Q: What does ωB97X-D3(BJ) give for the reactant-complex minimum on the gas-phase potential energy surface for the protolysis NbCl5 + CH3C(O)OH → Nb(CH3C(O)O)Cl4 + HCl (singlet)?
A: The Nb-Cl distance (bond that the reaction breaks) is 2.40 Å, the Nb-Cl Mayer bond order (bond that the reaction breaks) is 0.91, the H-O distance (bond that the reaction breaks) is 0.99 Å, the H-O Mayer bond order (bond that the reaction breaks) is 0.87, the Nb-O distance (bond that the reaction forms) is 2.20 Å and the Nb-O Mayer bond order (bond that the reaction forms) is 0.35.

Q: What does ωB97X-D3(BJ) give for the gas-phase ligand exchange NbH3Cl2 + SiH4 → NbH4Cl + SiH3Cl?
A: The Nb-Cl distance (reacting bond in the first reactant) is 2.26 Å, the Nb-Cl Mayer bond order (reacting bond in the first reactant) is 1.11, the Hirshfeld charge on the Nb in the first reactant is 0.62 e, the Si-H distance (reacting bond in the second reactant) is 1.48 Å, the Si-H Mayer bond order (reacting bond in the second reactant) is 0.96 and the Hirshfeld charge on the Si in the second reactant is 0.29 e.